SrMgB2O5 (P21/c), Tb on Sr's site
functional: hybrid DFT (HSE06)
remark: 4f levels left out
(1+/1-) thermodynamic transition level above the valence band edge: 5.42 eV
(1+/1-) thermodynamic transition level below the conduction band edge: 1.20 eV

(210) cubic perovskite KMnF3 surface (#221), MnF2 termination above KF and, on the other side, KF termination above MnF2
functional: r²SCAN+U
average surface energy of the two slab faces: 0.68 J/m²
energy of occupied surface states above the valence band maximum: 0.38 eV
bulk CBM minus lowest unoccupied surface-state energy: 1.38 eV
isotropic part of the mean tensile surface stress: 0.5 N/m

triclinic Hf3 O12 Y4 (#2), H interstitial
functional: r²SCAN with HSE06 band edges
(1+/1-) thermodynamic transition level above the valence band edge: 3.50 eV
(1+/1-) thermodynamic transition level below the conduction band edge: 2.62 eV

(110) monoclinic Al2 Bi4 Sr3 surface (#15), a half layer of Sr termination above Bi, from the bulk band edges
functional: r²SCAN+rVV10
ionization energy: 2.98 eV